First-principles data

Al4C2SeS in I-4, Mg on Al's site / r²SCAN with HSE06 band edges / number of unpaired electrons in the 0 charge state: 1 / number of unpaired electrons in the -1 charge state: 0.00
ZrMgN2 in I41/amd, interstitial Zr / r²SCAN with HSE06 band edges (remark: further charges may be stable) / (4+/3+) defect level above the top of the valence band: 1.57 eV / (4+/3+) defect level below the bottom of the conduction band: 0.02 eV / (3+/2+) defect level above the top of the valence band: 1.58 eV / (3+/2+) defect level below the bottom of the conduction band: 0.01 eV / (2+/+) defect level above the top of the valence band: 1.59 eV / (2+/+) defect level below the bottom of the conduction band: 0.01 eV
TaAg3O4 in C2/c, neutral Ag vacancy, Wyckoff 4a, (x, y, z) = (0, 0, 0), Ag-rich chemical potentials / r2SCAN / energy of formation: 0.8 eV
In2Te2S (130) surface in Imm2, top layer In, then Te / r²SCAN+rVV10 / filled surface-state position with respect to the VB maximum: 0.36 eV / scalar surface stress ½ Tr f (positive if tensile): -0.1 N/m